Computed values

## Ca2Cu7Ga3 (space group P2/m)
r2SCAN results
⟨q_Bader⟩(Ca): 1.39 e
⟨q_Bader⟩(Cu): -0.32 e
⟨q_Bader⟩(Ga): -0.17 e